DFT results

Task: estimate the ωB97M-V/SMD//B3LYP-D4 result for the aqueous reaction Si(NH₂)₂(OH)-NH₂ + OH⁻ (Si–N scission, SiN_x cluster model) (extra explicit waters: 3, etchant: 1 M, mechanism: associative) (remark: this method missed its lab check; the change with temperature is unreliable; ωB97M-V's Si-N barriers are far below those from measured etch rates).
Answer: Gibbs energy barrier at 80 °C (largest rise from the reactants or any minimum reached first) 75.6 kJ/mol and log10 of the Eyring rate per bond in s⁻¹ (80 °C, 1 mol/L of etchant) 1.7

Q: What does transition-state theory on rev-vdW-DF2//r²SCAN+rVV10 give for tricarbonyl(trimethylenemethane)ruthenium adsorbed on a full inhibitor layer of (dimethylamino)trimethylsilane (bound by SiMe3(NMe2) → SiC5H14N* + ½ H2; 2.0 per nm²) on bare Co(0001) (1.47 nm² cell, gas at 10 Pa) (remark: not checked against measurements; it binds more strongly between the inhibitors; rates may be too high at low temperature; with estimated vibrations)?
A: The log10 of the equilibrium fractional coverage by the intact molecule, ignoring reactions (250 °C) is -9.0.